Bi monomer at a close-packed step on Ag(100) by transition-state theory on PBEsol with r²SCAN+rVV10's prefactor (remark: the same calculation in r2SCAN+rVV10 missed its lab check on barriers) -> Γ_edge per path for hops along the step foot at 25 °C 4.4e+06 s⁻¹, Γ_edge per path for hops along the step foot at 100 °C 5.8e+07 s⁻¹, Γ_edge per path for hops along the step foot at 250 °C 1.1e+09 s⁻¹, Γ_edge per path for hops along the step foot at 400 °C 5.5e+09 s⁻¹
wurtzite GaN [P63mc], Cd on Ga's site next to interstitial Be, charge +1, atom: Be with 3 N at 1.60 to 1.67 Å and 5 Ga at 2.22 to 2.55 Å, part of the defect by r²SCAN ΔSCF (remark: such values missed their lab check, which had only other elements; functionals differ on Be's initial-state shifts) -> initial-state term of ΔEB(Be 1s) (reference: Be on the Ga site, defect charge -1) 1.95 eV, core-hole screening contribution to the Be 1s binding-energy shift with respect to substitutional Be_Ga with charge -1 0.01 eV
CH₃CH₂OH* → CH₃CHOH* + H* on Ru(0001) at a precoverage of 1.3 COD per nm², 1.59 nm² cell, cod: 1,5-cyclooctadiene by RPBE//rev-vdW-DF2 (remark: it binds differently on the clean surface; the clean surface's cell may differ in width) -> transition-state destabilisation relative to the clean surface, both energies referenced to the gas (positive = less stable) 0.31 eV
a-In–Ga–Zn–O with cation ratio In:Ga:Zn = 1:1:2, O atom (bonded to 1 Ga and 3 Zn; 2.54 Å from the defect) at an O vacancy with one H 3.4 Å away (charge -1; as H on metal; the missing O was bonded to 1 Ga and 3 Zn; the metals nearest to the vacant site are Zn at 1.5 Å, Ga at 1.6 Å, Zn at 2.8 Å, Zn at 3.3 Å and Zn at 3.4 Å) by r²SCAN (remark: not checked against measurements; a learned potential made the glass; metals trap two of the electrons, and in HSE06 such forms are almost never as stable as charge +1; without the cell's charged background, about 0.2 eV higher per unit of positive charge; with the core hole its sign may differ) -> initial-state contribution to the O 1s binding energy shift from the average over O atoms in the defect-free film 0.39 eV, ΔEB(O 1s, initial state) with respect to the same site in the defect-free cell 0.25 eV
α-quartz SiO₂ (10-10) slab, vicinal silanol coverage 7.6 nm⁻², etch step (*O)3Si(OH) + HCl(g) → (*O)2SiCl(OH) + *OH (HCl breaking the Si-O back bond), 1.31 nm² supercell by transition-state theory on rev-vdW-DF2//r²SCAN+rVV10 (remark: r2SCAN+rVV10 missed its lab check on barriers) -> log₁₀ of the barrier-crossing rate (s⁻¹ per free site) from the gas phase at 25 °C and 1 Torr -27.6, log₁₀ of the barrier-crossing rate (s⁻¹ per free site) from the gas phase at 250 °C and 1 Torr -14.8, log₁₀ of the barrier-crossing rate (s⁻¹ per free site) from the gas phase at 600 °C and 1 Torr -7.8, log10 of the rate constant in s⁻¹ for reaction from the adsorbed state at 25 °C -23.4, log10 of the rate constant in s⁻¹ for reaction from the adsorbed state at 250 °C -8.0, log10 of the rate constant in s⁻¹ for reaction from the adsorbed state at 600 °C 0.1
amorphous In-Ga oxide (In:Ga = 1:2), O atom (of a hydroxyl; neighbours Ga at 1.95 Å (which has 5 O), In at 2.21 Å (5 O); H at 0.985 Å; 0.98 Å from the defect) at interstitial H (charge -1; as a hydroxyl; nearest metals Ga at 2.4 Å, Ga at 2.6 Å, In at 2.6 Å, Ga at 2.7 Å and In at 3.0 Å) by LAK on r²SCAN geometries (remark: such values missed their lab check; a learned potential made the glass; metals trap two of the electrons, and in HSE06 such forms are almost never as stable as charge +1; the sign means little, as η is near 1) -> ¹⁷O NMR quadrupolar coupling parameter C_Q -5.26 MHz, electric field gradient asymmetry parameter 0.97
amorphous Ga2O3, Ga atom (bonded to 4 O; 3.07 Å from the defect) at an O vacancy (charge 0; the missing O was bonded to 3 Ga; nearest metals Ga at 1.7 Å, Ga at 1.7 Å, Ga at 2.1 Å, Ga at 3.1 Å and Ga at 3.2 Å) by HSE06 on r²SCAN geometries (remark: such values missed their lab check; a learned potential made the glass; the sign means little, as η is near 1) -> C_Q (e²qQ/h) of ⁷¹Ga 21.8 MHz
aqueous reaction CH3C(O)OOH + H16GeO2Si9 (SMILES O[Si]1(O)[SiH]2[SiH2][SiH]3[SiH2][SiH]([SiH2]2)[SiH2][GeH]1[SiH2]3) → CH3COOH + H16GeO3Si9 (SMILES O[Si]1(O)[O][GeH]2[SiH2][SiH]3[SiH2][SiH]([SiH2][SiH]1[SiH2]3)[SiH2]2), solutes in molecular (undissociated) form, 1 M in pure water, implicit solvation only by ωB97M-V/C-PCM//B3LYP-D4 (remark: checked against only a few measurements) -> reaction free energy at 25 °C -446.3 kJ mol⁻¹
a bilayer of GaSe-type In2SeTe (Se-In-In-Te from the bottom) in AbbA AccA stacking, sites lettered from the bottom, anions in capitals by optB86b-vdW (remark: not checked against measurements) -> Δφ (electrostatic potential in vacuum, above minus below) 595.2 mV
a-In–Ga–Zn–O with cation ratio In:Ga:Zn = 1:3:2, O atom (bonded to 1 In, 1 Ga and 1 Zn; 2.84 Å from the defect) at an O vacancy holding one H (charge -1; as H on metal; the missing O was bonded to 2 Ga and 1 Zn; nearest metals Ga at 1.5 Å, Ga at 1.7 Å, Zn at 2.3 Å, Ga at 3.2 Å and Ga at 3.3 Å) by LAK on r²SCAN geometries (remark: such values missed their lab check; a learned potential made the glass; metals trap two of the electrons, and in HSE06 such forms are almost never as stable as charge +1) -> ¹⁷O NMR quadrupolar coupling parameter C_Q 4.97 MHz
reaction Mo((CH3)3CN)(N(CH3)2)2* → Mo((CH3)3CN)(N(CH3)2)* + N(CH3)2* on Si-terminated Mo5Si3(110) by harmonic transition-state theory on rev-vdW-DF2 (remark: this method missed its lab check on barriers; the barrier may be too low, as DFT didn't follow the whole path) -> log10 of the forward rate constant in s⁻¹ at 200 °C 12.4, log10 of the forward rate constant in s⁻¹ at 300 °C 12.5, log10 of the forward rate constant in s⁻¹ at 400 °C 12.6
fluorinated monoclinic HfO2(-111), with 18.3 F per nm², C atom (bonded to H and 2 C, and to Hf of the surface) of intact adsorbed MgCp2, coverage 0.76 per nm² by HSE06 ΔSCF on r²SCAN+rVV10 geometries (remark: its lab check passed, but had no case like this; the surface is metastable, as it has a lower form; partly dissociated, with a bond stretched by over 18%; a bond of the surface opens) -> C 1s BE (vs. E_vac of the adsorbate-free surface, one-point calibration to experiment) 291.36 eV
a single Au adatom at a B step (with a triangular microfacet) of Ir(111) by transition-state theory on r²SCAN+rVV10 (remark: this method missed its lab check on barriers; the program warned about an electronic state) -> downhill hop rate across the step edge, per path, 25 °C 3.5e+07 s⁻¹, downhill hop rate across the step edge, per path, 100 °C 2.8e+08 s⁻¹, downhill hop rate across the step edge, per path, 250 °C 3.1e+09 s⁻¹, downhill hop rate across the step edge, per path, 400 °C 1.2e+10 s⁻¹
amorphous Zn2SiO4, reaction Si-O + HCl → Si-Cl + H-O of one molecule with one Si-O bond, at one 1.66 Å bond picked for a low transition state and for a low product, with the attacked Si bonded to 4 O, and the leaving O to 1 Si and 2 Zn at angles of 125° and 130° to the bond, in the product by r²SCAN+rVV10 (remark: a learned potential made the glass; other bonds change too; the molecule splits at another bond first) -> distance between the attacked Si and the leaving O 3.66 Å, distance between the attacked Si and the Cl of the molecule 2.24 Å, distance of the transferred hydrogen atom from the molecule's chlorine atom 3.21 Å, interatomic distance between the departing O and the migrating H 0.98 Å
gaseous Ru(cod)(CO)2, name: dicarbonyl(1,5-cyclooctadiene)ruthenium by G0W0@ωB97X-D3(BJ)//ωB97X-D3(BJ) (remark: not checked against measurements) -> IE of occupied level 7, numbered from the top with degenerate levels merged 11.4 eV, IE of occupied level 8, numbered from the top with degenerate levels merged 11.8 eV, IE of occupied level 9, numbered from the top with degenerate levels merged 12.3 eV, IE of occupied level 10, numbered from the top with degenerate levels merged 12.9 eV, IE of occupied level 11, numbered from the top with degenerate levels merged 14.0 eV, IE of occupied level 12, numbered from the top with degenerate levels merged 14.5 eV
dipalladium silicide [P-62m, no. 189], W diffusing by the vacancy mechanism, Pd-site substitutional–vacancy pair, vacancy also on the Pd site by RPBE on r²SCAN geometries (remark: the same calculation in r2SCAN missed its lab check) -> Ea for diffusion at constant cv 1.29 eV
amorphous In-Ga-Zn oxide (In:Ga:Zn = 5:1:6), O atom (bonded to 2 In, 1 Ga and 1 Zn; 3.07 Å from the defect) at an O vacancy (charge 0; the missing O was bonded to 3 In; nearest metals In at 1.5 Å, In at 2.2 Å, In at 2.6 Å, In at 3.5 Å and Zn at 3.5 Å) by HSE06 on r²SCAN geometries (remark: such values missed their lab check; a learned potential made the glass; includes a lasting rearrangement of the glass) -> ¹⁷O NMR quadrupolar coupling parameter C_Q 4.21 MHz
alpha-aluminum(III) oxide [R-3c, no. 167], Si-C pair (SiAl–CO), charge -3, atom: C with 1 Si at 1.70 Å and 3 Al at 1.88 to 1.96 Å, part of the defect by r²SCAN -> ground-state partial charge on carbon from Bader analysis -2.81 e
transition state of the gas-phase ligand metathesis of W(CH₃)₆ with SiH₂Cl₂ yielding W(CH₃)₅Cl and SiH₂ClCH₃, singlet PES by ωB97X-D3(BJ) -> abs(ν_imag) 168 cm-1, Hirshfeld charge of the first reactant fragment 0.17 e
amorphous ZrSiO4, reaction Si-O + H2 → Si-H + H-O of one molecule with one Si-O bond, at one 1.59 Å bond picked for a low transition state, with the attacked Si bonded to 4 O, and the leaving O to 1 Si and 1 Zr at an angle of 126° to the bond, with the molecule beside it, before it reacts by r²SCAN+rVV10 (remark: a learned potential made the glass) -> atoms-in-molecules (AIM) charge on the Si undergoing attack 3.23 e, Bader effective charge of the departing O atom -1.49 e, partial charge (Bader) on the attacking H of the molecule -0.02 e, atoms-in-molecules (AIM) net charge of the transferred hydrogen 0.03 e
a 4-atom Mn cluster on θ-TaN(0001), with a full layer of NH in the places of the next N, lowest form found, unreacted with the surface by r²SCAN+rVV10 (remark: this method missed its lab check; rests on an intact structure that is metastable against reacting with the surface; the program warned about an electronic state; the slab's magnetism may be an artefact; an idealized termination) -> energy per atom to break the cluster up completely into isolated adatoms on the surface -0.27 eV, energy cost of splitting off one atom as an isolated adatom 0.29 eV, Eb/n relative to isolated gas-phase atoms (positive = bound) 2.36 eV, dissociation energy into adsorbed 2-atom and 2-atom clusters 0.10 eV
monoclinic zirconium(IV) oxide, F-Al pair (FO–AlZr), charge +1, spin 1/2, on the O site with 3 Zr at a mean 2.09 Å, about C1 symmetry, nucleus: O with 3 Zr at 2.13 to 2.24 Å and 1 O at 2.38 Å, with the most spin by r²SCAN on HSE06 geometries (remark: a lower, rearranged state exists; in a test radical the isotropic part was over 25% off the all-electron value) -> isotropic ¹⁷O HFCC -89.1 MHz, electron–nuclear dipolar coupling constant T for ¹⁷O (A∥ = A_iso + 2T) -99.8 MHz
V_O near the interface of SiO₂ on Si₀.₇₅Ge₀.₂₅(001), Si₀.₇₅Ge₀.₂₅ lattice-matched in plane to Si, 2.0 Å into the amorphous SiO2 from interface 1, total charge 0, reaction: Si-Si + HCl → Si-Cl + H-Si by r²SCAN+rVV10 (remark: one path at one site in one model; may include a change elsewhere in the stack; not checked against measurements) -> initial-state energy, EIS, with the lone neutral site and HCl in the gas phase as the energy zero 0.41 eV, saddle-point energy relative to the neutral site and HCl at infinite separation 1.34 eV, energy of the final state with respect to the neutral site plus free HCl -0.87 eV
SiC [P63mc], recoiling C atom, 4H polytype, on one of the polytype's inequivalent sites, bonded to 4 Si, 192-atom cell at 0 K, kicked about 3° off [0001], 68° from pointing at a bonded neighbour, on a line that passes 0.2 Å from the Si atom 3.1 Å ahead, one trajectory after a recoil of 97.2 eV by r²SCAN molecular dynamics -> distance between the recoiling atom and its original site 23.91 fs into the recoil 2.61 Å, distance between the recoiling atom and its original site 35.94 fs into the recoil 2.86 Å, distance between the recoiling atom and its original site 55.07 fs into the recoil 2.91 Å, distance between the recoiling atom and its original site 81.55 fs into the recoil 2.91 Å, distance between the recoiling atom and its original site 120.92 fs into the recoil 2.40 Å, distance between the recoiling atom and its original site 180.2 fs into the recoil 2.77 Å
bixbyite In2O3 [Ia-3], vacancy of In next to interstitial F, on the In site with 6 O neighbours at a mean 2.19 Å, net spin 2 μB at charge 0 and 1 μB at charge -1 by DD-r²SCAN (remark: the same atoms are lower as another defect; one charge is never the lowest (negative U); the host also self-traps holes; such values missed their lab check) -> vertical emission energy for radiative hole capture at charge state -1 1.01 eV
AlSb [F-43m], interstitial Fe, neutral, 2 unpaired electrons by r²SCAN + T-matrix and Boltzmann transport (remark: this method missed its lab check; leaves out scattering by the defect's spin or reorientation) -> critical defect concentration for a 10% drop in κL at 300 K 7.4e+18 per cm³, critical defect concentration for a 50% drop in κL at 300 K 1.3e+20 per cm³
scandium trialuminide [Pm-3m, no. 221], suspended (110)-oriented film, 1.3 nm in thickness,, 9 atomic layers thick, Al-terminated top and bottom, top side covered with 4.2 ordered F adatoms per nm², current in the [1-10] direction at 300 K by RPBE on rescaled r²SCAN geometries (remark: not checked against measurements) -> ballistic Landauer conductance per unit width at μ − EF = -0.2 eV 7.62 G₀/nm, ballistic Landauer conductance per unit width at μ − EF = -0.1 eV 7.80 G₀/nm, ballistic Landauer conductance per unit width at μ − EF = +0.1 eV 7.36 G₀/nm, ballistic Landauer conductance per unit width at μ − EF = +0.2 eV 7.51 G₀/nm
sphalerite (zinc monosulfide), Re dopant on a Zn site (ReZn) by r²SCAN -> shortest Re–S separation, defect charge +2 2.27 Å, off-center displacement of Re (charge state +2) 0.03 Å, shortest Re–S separation, defect charge +1 2.30 Å, off-center displacement of Re (charge state +1) 0.02 Å, shortest Re–S separation, defect charge 0 2.31 Å, off-center displacement of Re (charge state 0) 0.12 Å
hafnium zirconate [Pc, no. 7], Ta-Sc pair (TaHf–ScHf), polar orthorhombic phase, Hf and Zr in alternate (001) planes, charge +1, spin 1/2, about C1 symmetry, nucleus: Sc with 7 O at 2.11 to 2.42 Å, part of the defect, 2.16 Å from the atom with the most spin by DD-PBE0 on HSE06 geometries (remark: not checked against measurements) -> nuclear quadrupole coupling constant of ⁴⁵Sc -13.0 MHz
Br at the coincidence interface of Cu(111) with bcc Ta(110), interfacial solute density of one atom per 0.78 nm², 14:10 surface cells in coincidence at 10.2°, tantalum layer strained by 3.1% and -2.7% by r²SCAN (remark: not checked against measurements; an idealized interface, with no sites tried inside the Ta; the conductor would break within itself first) -> FS segregation energy on the Ta side of the fracture (reference: substitutional solute in bulk Cu, negative = bound) -5.48 eV
AlN with dual cation substitution by Zn (8.33%) and Ti (8.33%) in the layered-hexagonal (h-BN-type) phase, layers held planar, wz (0001) in-plane lattice, ε∥ = +2%, 1 SQS, Al₄₀Zn₄Ti₄N₄₈ by r²SCAN+rVV10 -> mean atomic charge of Al from Bader analysis 2.53 e, mean atomic charge of Zn from Bader analysis 1.14 e, mean atomic charge of Ti from Bader analysis 2.06 e, mean atomic charge of N from Bader analysis -2.37 e
amorphous ternary oxide containing gallium and zinc in a mole ratio of 1 to 5, Ga atom (bonded to 4 O; 3.60 Å from the defect) at an O vacancy holding two H (charge +2; as one H on metal and a hydroxyl; the missing O was bonded to 2 Ga and 1 Zn; nearest metals Ga at 1.7 Å, Zn at 2.0 Å, Ga at 2.9 Å, Zn at 3.0 Å and Ga at 3.3 Å) by r²SCAN (remark: such values missed their lab check; a learned potential made the glass) -> C_Q (e²qQ/h) of ⁷¹Ga -10.4 MHz, electric field gradient asymmetry parameter 0.81